{"compound": "β-Ga2O3", "space_group": "C2/m, no. 12", "system": "Zr-N pair (Zr_Ga–N_O)", "method": "DFT-HSE06", "total magnetization for charge state q = +2 [Bohr magnetons]": 0, "total magnetization for charge state q = +1 [Bohr magnetons]": 1, "total magnetization for charge state q = 0 [Bohr magnetons]": 0}
{"compound": "NbOF3", "space_group": "Aem2, no. 39", "method": "r²SCAN+rVV10", "distance to the convex hull [meV atom⁻¹]": 9, "E_coh per atom [eV atom⁻¹]": 5.74, "D_calc [g cm⁻³]": 4.32}
{"compound": "KAgSe", "space_group": "P4/nmm", "system": "(001) surface, ending in K over Se, from the bulk band edges", "method": "r²SCAN+rVV10", "E_vac − E_CBM [eV]": 1.49}
{"compound": "μ-Mo6Fe7 (01-12) surface", "system": "outermost layer Mo2Fe2, subsurface Fe, Mo, Fe, Mo, Fe, Mo2Fe2 and MoFe2", "method": "DFT-r2SCAN", "m_loc of the uppermost Fe sites [Bohr magnetons]": 2.98}